First-principles data

According to PET-OMat-S (machine-learned potential), the palladium iron oxide PdFeO2 (space group R-3m) has a c44 of 41.95 GPa, a Hill-averaged Poisson ratio of 0.309, a polycrystalline longitudinal sound velocity of 5.896 km s⁻¹, an aggregate shear-wave velocity VS of 3.102 km s⁻¹ and a Debye temperature derived from elastic moduli of 450.6 K. According to SevenNet-l3i5 (machine-learned potential), Li3VS3Te (space group R3m) has a c44 of 9.45 GPa, a Hill-averaged Poisson ratio of 0.301, a polycrystalline longitudinal sound velocity of 3.240 km s⁻¹, an aggregate shear-wave velocity VS of 1.728 km s⁻¹ and a Debye temperature derived from elastic moduli of 191.9 K. At the r2SCAN level, TiRhCoCd intermetallic (space group F-43m) shows a c44 of 78.22 GPa, a Hill-averaged Poisson ratio of 0.338, a polycrystalline longitudinal sound velocity of 5.432 km s⁻¹, an aggregate shear-wave velocity VS of 2.690 km s⁻¹ and a Debye temperature derived from elastic moduli of 369.5 K. According to PET-OMat-S (machine-learned potential), Mg2AuCu3 (space group R-3m) has a c44 of 29.36 GPa, a Hill-averaged Poisson ratio of 0.337, a polycrystalline longitudinal sound velocity of 4.182 km s⁻¹, an aggregate shear-wave velocity VS of 2.076 km s⁻¹ and a Debye temperature derived from elastic moduli of 277.6 K. At the SevenNet-l3i5 (machine-learned potential) level, Sc3RuCo2Ga3 intermetallic (space group P-62m) shows a c44 of 25.05 GPa, a Hill-averaged Poisson ratio of 0.419, a polycrystalline longitudinal sound velocity of 4.943 km s⁻¹, an aggregate shear-wave velocity VS of 1.846 km s⁻¹ and a Debye temperature derived from elastic moduli of 248.9 K. According to MEAM (force field), Mn4Fe intermetallic (space group I4/m) (remark: doubtful: it relaxed to a cell whose proportions differ from the given one's by over 8%) has a c44 of 87.03 GPa, a Hill-averaged Poisson ratio of 0.333, a polycrystalline longitudinal sound velocity of 5.346 km s⁻¹, an aggregate shear-wave velocity VS of 2.675 km s⁻¹ and a Debye temperature derived from elastic moduli of 387.1 K. According to MACE-MPA-0 (machine-learned potential), Ni3Ir4 intermetallic (space group I4/mmm) has a c44 of 171.0 GPa, a Hill-averaged Poisson ratio of 0.296, a polycrystalline longitudinal sound velocity of 5.448 km s⁻¹, an aggregate shear-wave velocity VS of 2.934 km s⁻¹ and a Debye temperature derived from elastic moduli of 412.9 K. According to MACE-MPA-0 (machine-learned potential), the strontium bismuth titanium oxide SrBi2TiO6 (space group R3) has a c44 of 23.36 GPa, a Hill-averaged Poisson ratio of 0.363, a polycrystalline longitudinal sound velocity of 3.841 km s⁻¹, an aggregate shear-wave velocity VS of 1.782 km s⁻¹ and a Debye temperature derived from elastic moduli of 239.6 K.